Calculated properties

Au13Cu3 (Amm2), mercury dopant on a gold site (Hg_Au) (site 4 of 7), 1/26 substitution by DFT (PBEsol) -> substitutional energy 0.06 eV
Co4Ni (I4/m), (110) surface plane, d_slab = 3.9 Å by r2SCAN meta-GGA (remark: doubtful: it includes the strain energy of another functional's geometry) -> surface energy per unit area 2.73 J/m2
Al2MgPt5 (I4/mmm) by DFT (PBEsol) -> V/N 14.7 A^3/atom
SrB2C2 (I4/mcm), (101) surface, 8.9 Å film by GAM -> electron affinity 2.86 eV
LaMnRuP2 (I-4m2) by r2SCAN meta-GGA -> unit-cell edge length a 3.991 Å, unit-cell parameter c 10.64 Å
KLuO2 (P63/mmc) by r2SCAN+D3(BJ)-ATM -> ΔHf -3.07 eV/atom
GeSi (Cm), (010) surface plane, d_slab = 7.9 Å, hydrogen termination by MACE-MPA-0 (machine-learned potential) -> γ (relative to bulk and molecular H2) 0.171 J/m2
PtPd2Ge4 (R-3m), (10-11) surface, 13.5 Å film by HSE06 hybrid DFT -> E_vac − EF 4.69 eV
YNiGe3 (Cmmm) by DFT (PBEsol) -> density of states within about 0.2 eV of the Fermi energy 0.290 states/eV per atom
BiPSc2 (R-3m), (11-20) surface plane, d_slab = 3.8 Å by BEEF-vdW (remark: doubtful: it includes the strain energy of another functional's geometry) -> surface energy per unit area 0.86 J/m2
Zr2CoGa (P21/m), (110) surface, 9.1 Å film by r2SCAN+rVV10 -> E_vac − EF 4.62 eV
Al2RuTi (F-43m), scandium dopant on a titanium site (Sc_Ti), 1/16 substitution by LAK (remark: doubtful: it includes the strain energy of another functional's geometry) -> substitutional energy 0.61 eV
GaGeMn (P4/nmm) by r2SCAN meta-GGA -> density of states within about 0.4 eV of the Fermi energy 0.455 states/eV per atom, spin polarization near the Fermi level -21.38 %, maximum local spin moment 3.370 Bohr magnetons [experiment: ordered moment 1.66 μB (Cu2Sb type, for Mn, M(I) site)]
Cd4S4TeZn (I-4m2), (100) surface plane, d_slab = 8.3 Å by DFT-LDA -> E_vac − E_VBM 5.33 eV
IrTa (I41/amd), (110) surface plane, d_slab = 9.6 Å by PET-OMat-S (machine-learned potential) -> surface energy per unit area 2.51 J/m2
AlLa3Zn2 (P4/mmm), (110) surface plane, d_slab = 5.2 Å by r2SCAN+SOC (remark: doubtful) -> density of states within about 0.2 eV of the Fermi energy 0.884 states/eV per atom